First-principles data

Compound	Space group	Method	Result
tetragonal ZrCuSi2	No. 139	r2SCAN	states at the Fermi level per eV per atom of its element (Zr 4d) 0.49; states at the Fermi level per eV per atom of its element (Cu 3d) 0.076; states at the Fermi level per eV per atom of its element (Si 3p) 0.25
Ca2Pd6Ge	P-3m1	r2SCAN	states at the Fermi level per eV per atom of its element (Ca 3d) 0.17; states at the Fermi level per eV per atom of its element (Pd 4d) 0.14; states at the Fermi level per eV per atom of its element (Ge 4s) 0.065; states at the Fermi level per eV per atom of its element (Ge 4p) 0.34
orthorhombic Ti2MnIr2AuGa2	No. 25	r2SCAN	states at the Fermi level per eV per atom of its element (Ti 3d) 0.33; states at the Fermi level per eV per atom of its element (Mn 3d) 0.34; states at the Fermi level per eV per atom of its element (Ir 5d) 0.21; states at the Fermi level per eV per atom of its element (Au 5d) 0.078; states at the Fermi level per eV per atom of its element (Ga 4s) 0.009; states at the Fermi level per eV per atom of its element (Ga 4p) 0.11
orthorhombic Sr3ZnIn2	No. 65	r2SCAN	states at the Fermi level per eV per atom of its element (Sr 4d) 0.52; states at the Fermi level per eV per atom of its element (Zn 3d) 0.004; states at the Fermi level per eV per atom of its element (In 5s) 0.032; states at the Fermi level per eV per atom of its element (In 5p) 0.63
tetragonal Pd7SnBi2As2	No. 139	r2SCAN	states at the Fermi level per eV per atom of its element (As 4p) 0.40
tetragonal Ca3In12Ga	No. 123	r2SCAN	states at the Fermi level per eV per atom of its element (Ca 3d) 0.36; states at the Fermi level per eV per atom of its element (In 5s) 0.085; states at the Fermi level per eV per atom of its element (In 5p) 0.28; states at the Fermi level per eV per atom of its element (Ga 4s) 0.15; states at the Fermi level per eV per atom of its element (Ga 4p) 0.21
Y2AsP	R-3m	r2SCAN	states at the Fermi level per eV per atom of its element (Y 4d) 0.078; states at the Fermi level per eV per atom of its element (As 4s) 0.00; states at the Fermi level per eV per atom of its element (As 4p) 0.079; states at the Fermi level per eV per atom of its element (P 3p) 0.064
orthorhombic La2Pd8B	No. 38	r2SCAN	states at the Fermi level per eV per atom of its element (La 5d) 0.25; states at the Fermi level per eV per atom of its element (La 4f) 0.035; states at the Fermi level per eV per atom of its element (Pd 4d) 0.28; states at the Fermi level per eV per atom of its element (B 2p) 0.36
o-MAX ScMo2AlC2	-	r2SCAN	states at the Fermi level per eV per atom of its element (Sc 3d) 0.21; states at the Fermi level per eV per atom of its element (Mo 4d) 1.14; states at the Fermi level per eV per atom of its element (Al 3p) 0.10; states at the Fermi level per eV per atom of its element (C 2p) 0.19
trigonal Ba3YIr2O9	No. 164	r2SCAN	states at the Fermi level per eV per atom of its element (Ba 5d) 0.045; states at the Fermi level per eV per atom of its element (Y 4d) 0.029; states at the Fermi level per eV per atom of its element (Ir 5d) 0.88; states at the Fermi level per eV per atom of its element (O 2p) 0.13
tetragonal DyRu4B4	No. 142	r2SCAN	states at the Fermi level per eV per atom of its element (Dy 5d) 0.54; states at the Fermi level per eV per atom of its element (Ru 4d) 1.26; states at the Fermi level per eV per atom of its element (B 2p) 0.22
monoclinic Zr3NiBi	No. 11	r2SCAN	states at the Fermi level per eV per atom of its element (Zr 4d) 0.76; states at the Fermi level per eV per atom of its element (Ni 3d) 0.33; states at the Fermi level per eV per atom of its element (Bi 6s) 0.017; states at the Fermi level per eV per atom of its element (Bi 6p) 0.12